## zincblende InP, Sn–Sn defect pair (SnIn–SnIn)
hybrid DFT (HSE06) results
net magnetic moment of the defect with charge +2: 0 μ_B

## monoclinic YWN₃ (yttrium tungsten nitride) [P2₁/m], substitutional Mg on the Y site (MgY), in equilibrium with the phases into which the crystal would decompose
r2SCAN with HSE06 band edges results
formation energy for EF in the middle of the band gap: 3.04 eV

## orthorhombic Li₃BS₃ [Pnma], S self-interstitial (Sᵢ)
r2SCAN with HSE06 band edges results
number of unpaired electrons (q = +2): 0.00
number of unpaired electrons (q = +1): 1
number of unpaired electrons (q = 0): 0.00
number of unpaired electrons (q = -2): 0.00

## tetragonal NaNdTiO₄ (sodium neodymium titanium oxide) [P4/nmm], Na on the Nd site (NaNd)
r2SCAN with HSE06 band edges results
remark: The perfect crystal gains by a distortion that a defect or a carrier set off in another calculation, so it is probably unstable at 0 K, and these numbers are for the undistorted form
300 K emission peak width (FWHM) for capture of a CBM electron by the -1 charge state: 0.61 eV